Simulation summary

We ran ωB97X-D3(BJ) on the gas-phase reaction Al(C$_{2}$H$_{5}$)(CH$_{3}$O)$_{2}$ + CH$_{3}$OH → Al(CH$_{3}$O)$_{3}$ + C$_{2}$H$_{6}$ and found that its entropy of the singlet transition state relative to the separated reactants at 298 K and 1 bar is -164.6 J/(mol K) and its change in zero-point energy on going from the free reactants to the singlet transition state is -4.5 kJ mol⁻¹. When the reaction Co(tmeda)Cl2* → Co(tmeda)Cl* + Cl* on Co/Si-terminated CoSi(100) precovered with 3.8 I per nm² (1.56 nm² cell, tmeda: tetramethylethylenediamine) is calculated with harmonic transition-state theory on RPBE//rev-vdW-DF2 (remark: the search may have missed a lower arrangement of the layer; any barrier to entering the layer is left out; may be too fast, as any rise to the separated fragments isn't counted), the log10 of the probability of reaction per impinging gas molecule at 300 °C, provided the layer does not block it is -13.7. We ran harmonic transition-state theory on RPBE//rev-vdW-DF2 on the surface step CHCHCCH(O)CH$_{2}$CH$_{2}$CC* + O* → CHCHCCH(O)CH$_{2}$CHCC* + OH* on the (100) face of rhodium and found that its log10 of the forward rate constant in site⁻¹ s⁻¹ at 200 °C and unit coverages is 0.9, its log10 of the forward rate constant in site⁻¹ s⁻¹ at 300 °C and unit coverages is 2.9, its log10 of the forward rate constant in site⁻¹ s⁻¹ at 400 °C and unit coverages is 4.4 and its common logarithm of the rate constant of the back reaction in s⁻¹ per site, at 300 °C and unit coverages is 7.5. We ran PW6B95-D3(BJ)//ωB97X-D3(BJ) on the encounter complex in the gas-phase protolytic reaction of PtF$_{6}$ with H$_{2}$O$_{2}$ yielding Pt(OOH)F$_{5}$ and HF (spin triplet) (remark: not checked against measurements; strong spin-orbit coupling is left out) and found that its enthalpy relative to the separated reactants at 298 K is -219.0 kJ mol⁻¹. When an F atom (bonded to W, and to Al of the surface; accepting an H bond from N) of intact adsorbed WF6 on AlN(10-10) with 1 ML of OH on Al and 1 ML of H on N (1 ML = one per top-layer atom of that element) (coverage = 1.08/nm2) is calculated with PBEsol ΔSCF on r2SCAN+rVV10 geometries (remark: not checked against measurements; the surface is metastable, as it has a lower form; partly dissociated, with a bond stretched by over 18%; at best metastable, as a reacted form is lower; a bond of the surface opens), the ΔBE(F 1s) vs. F bonded to W in WF$_{6}$(g) is -2.54 eV. We ran DFT (r2SCAN) on an In atom (bonded to 7 O; 3.17 Å from the defect) at interstitial H (charge -1; as H on metal; nearest metals Ga at 1.6 Å, In at 2.1 Å, In at 2.6 Å, In at 3.2 Å and In at 3.5 Å) in non-crystalline In-Ga oxide of metal composition In:Ga = 2:1 (remark: not checked against measurements; a learned potential made the glass; usually not the lowest form at this charge; without the cell's charged background, about 0.2 eV higher per unit of positive charge; with the core hole its sign may differ) and found that its ΔE$_{B}$(In 1s, initial state) with respect to the pristine-film In average is -0.30 eV and its change in the atom's initial-state In 1s binding energy on introducing the defect is -0.33 eV. When the reaction Cu(P(CH3)3)(Cp)* + O* → Cu(P(CH3)3)* + cyclo[CH(O)CHCHCHCH]* on Cu(111) is calculated with RPBE//rev-vdW-DF2 (remark: only an estimate, as no saddle converged), the energy barrier measured from the isolated adsorbed reactants is 0.26 eV. When the band of the C-C stretch of CH3 bonded to C (mixed with the antisymmetric N-C stretch of CH2 bonded to C and N; rock of CH3 bonded to C; one mode per cell) at the reacting site after the step O-SiMe3* + SiH2(NEt2)2 → O-SiH2(NEt2)* + SiMe3(NEt2) (earlier: SiMe3(NMe2) binds at O-H and loses NMe2 as HNMe2) on α-cristobalite SiO2(101) with 4.9 single silanols per nm² (1.6 nm² cell) is calculated with rev-vdW-DF2 (remark: the product may have lower forms), the average interatomic distance in the bonds that stretch is 1.527 Å. When the etch step (*C)2(*CH)CH + H2O(g) → (*C)(*CH)CH(OH) + *CH (H2O breaking the C-C back bond) on diamond(100)-(2×1), with one H on each dimer atom (1.01 nm² cell) is calculated with r2SCAN+rVV10 (remark: charges from the smooth valence density), the partial charge (Bader) on the reacting oxygen at the transition state is -1.10 e and the partial charge (Bader) on the reacting hydrogen at the transition state is 0.07 e. When the gas-phase abstraction Ru(cod)(CO)3 + O → Ru(cyclo[CH2CH2CHCHCH2CHCHCH])(CO)3 + OH (cod: 1,5-cyclooctadiene) is calculated with r2SCAN-D4//ωB97X-D3(BJ) (remark: the same calculation in ωB97M-V missed its lab check on transition metals' reaction enthalpies), the molar reaction enthalpy Δ$_{r}$H at T = 298 K is -98.3 kJ mol⁻¹. When an O atom (bonded to 2 In, 1 Ga and 1 Zn; 3.83 Å from the defect) at interstitial H (charge -1; as a hydroxyl; nearest metals Ga at 2.3 Å, In at 2.7 Å, Zn at 2.7 Å, In at 2.9 Å and In at 3.0 Å) in amorphous In-Ga-Zn-O (In:Ga:Zn = 2:1:3) is calculated with HSE06 on r2SCAN geometries (remark: such values missed their lab check; a learned potential made the glass; the structure isn't a minimum in HSE06; it may ionize in a larger cell; metals trap two of the electrons, and in HSE06 such forms are almost never as stable as charge +1), the ¹⁷O NMR quadrupolar coupling parameter C_Q is -2.44 MHz. We ran DD-RSH-CAM on the point defect Ru$_{\mathrm{Mg}}$ in CdMg$_{3}$Te$_{4}$ [P-43m, #215] (ordered alloy) and found that its nearest-neighbour distance d$_{NN}$ of Ru (neighbour: Te), charge -1 is 2.77 Å and its displacement of Ru from the lattice site in charge state -1 is 0.00 Å. We ran rev-vdW-DF2 on an ordered monolayer of the phosphonic acid C4H11O3P (R-PO(OH)2 → RPO3* + H2, R = butyl) on Ta(110) (clean surface) (areal density 3.72 nm⁻², 2-molecule supercell) (remark: this kind of calculation missed its lab check) and found that its film thickness from the topmost atom of the uncoated substrate to the topmost atom of the monolayer, ignoring hydrogen is 6.2 Å. We ran DD-PBE0 on HSE06 geometries on Ti on Hf's site in HfSiO4 [I41/amd] (charge -1, spin 1/2, about D2d symmetry, nucleus: Si with 4 O at 1.61 to 1.63 Å, 3.6 Å from the atom with the most spin, mean of 4 alike) and found that its net spin within the atom's Voronoi cell is 0.002 electrons. We ran hybrid DFT (HSE06) on the point defect Ru$_{\mathrm{i}}$ in Al$_{8}$SbAs$_{7}$ [F-43m, #216] (ordered alloy) (remark: a lower state may be missing; this method missed its lab check on levels) and found that its spectral width of the emission at room temperature (e⁻ capture, initial q = +1) is 0.22 eV. When the gas-phase reaction Mo(OH)Cl$_{4}$ + H$_{2}$O → Mo(OH)$_{2}$Cl$_{3}$ + HCl is calculated with transition-state theory with Eckart tunneling on CCSD(T)//ωB97X-D3(BJ) (remark: the same calculation in ωB97M-V missed its lab check on rates; its basis overbinds saddles with such heavy atoms, so the barrier is probably too low), the log10(k$_{∞}$/cm³ molecule⁻¹ s⁻¹) at 100 °C is -15.8, the log10(k$_{∞}$/cm³ molecule⁻¹ s⁻¹) at 200 °C is -15.4, the log10(k$_{∞}$/cm³ molecule⁻¹ s⁻¹) at 300 °C is -15.1 and the log10(k$_{∞}$/cm³ molecule⁻¹ s⁻¹) at 400 °C is -14.9. We ran RPBE on zinc at the coherent interface between Ir(111) and Ru(0001) (areal solute density 1/0.77 nm⁻², commensurate 1:1 surface cells, θ = 0°, ε(Ru) = 0.5%, 0.5%) (remark: the same calculation in r2SCAN missed its lab check; an idealized interface, with no sites tried inside the Ru; the conductor would break within itself first) and found that its Rice-Wang change in work of separation per solute atom, solute on the Ru fracture surface (negative if embrittling) is -0.39 eV. We ran r2SCAN+rVV10 on a parallel bilayer of CdI2-type ZnBr2 on ZrS2 in AbC CaB stacking (stacking notation starts at the bottom, capitals mark anions, common in-plane lattice imposed on the layers) (remark: not checked against measurements) and found that its ΔE$_{stack}$ vs. AbC AbC is 62.01 meV per unit cell, its d$_{int}$ (distance between the layers' facing atomic planes) is 3.715 Å and its electrostatic potential step Δφ across the slab (vacuum above minus below) is 98.3 mV. We ran optB88-vdW//rev-vdW-DF2 on an adlayer of CHC on Al-terminated D023-ZrAl3(110) (1.47 nm² cell) (remark: not checked against measurements; the surface itself rearranges; may be far too high, as forms that rebuild the surface were set aside) and found that its adlayer formation energy per adsorbate at 12.2/nm², with gaseous CH$_{4}$ and H$_{2}$ as reference states is 3.54 eV. We ran RPBE on rescaled r2SCAN geometries on an unsupported (10-10) film with a thickness of 0.51 nm, made of Ti [P6$_{3}$/mmc, #194] (4 atomic layers thick, both Ti surface layers 0.85 Å above the subsurface layer as cut, current in the [0001] direction at 300 K) (remark: not checked against measurements; a lower magnetic state may have been missed; functionals differ widely on its moments) and found that its width-normalized ballistic conductance is 6.06 G₀/nm, its ballistic conductance per unit area is 0.913 ×10¹⁵ S/m², its ratio of ballistic conductance per cross-sectional area to that of the bulk is 1.32, its (σ/τ)/(σ/τ)_bulk at equal constant τ is 0.985 and its G↑/(G↑ + G↓) in the ballistic limit (↑ = majority spin) is 47 %. We ran DFT-PBEsol on Zn_3 supported on Si(100)(2×1)-H, two H per dimer (one on each dimer atom) (adsorbed without reacting with the surface) (remark: the same calculation in r2SCAN+rVV10 missed its lab check) and found that its energy of the heaped or upright form relative to the flat-lying form is 0.13 eV. When the gas-phase dissociative ionization e⁻ + In(OH)(Me-amd)2 → In(Me-amd)2 + OH⁺ + 2 e⁻ (Me-amd: N,N'-dimethylacetamidinato) is calculated with B2GP-PLYP-D3(BJ)//ωB97X-D3(BJ) (remark: not checked against measurements), the thermochemical onset at 0 K is 16.86 eV. We ran r2SCAN on HSE06 geometries on Al$_{\mathrm{Hf}}$–W$_{\mathrm{Hf}}$ in m-HfO$_{2}$ (charge -2, spin 3/2, about C1 symmetry, nucleus: W with 6 O at 2.02 to 2.23 Å, part of the defect and with the most spin) (remark: transition-metal guests' couplings missed their lab check; the orbital term is left out, and may be large; the isotropic part lacks core polarization; in a test radical the isotropic part was over 25% off the all-electron value) and found that its b(¹⁸³W) (hyperfine tensor with A∥ = a + 2b) is 1.49 MHz. When the reaction Cu(Me-amd)* → Cu* + Me-amd* on Al-terminated θ-CuAl2(001) precovered with 6.8 CH3 per nm² (1.46 nm² cell, Me-amd: N,N'-dimethylacetamidinate) is calculated with RPBE//rev-vdW-DF2 (remark: the saddle has no imaginary mode on a rigid slab; the surface itself rearranges; the layer rearranges into a higher form than its reference, and a lower one may exist; the clean surface was searched harder than the layer), the E$_{TS}$(covered) − E$_{TS}$(clean), both relative to the gas phase is 2.10 eV.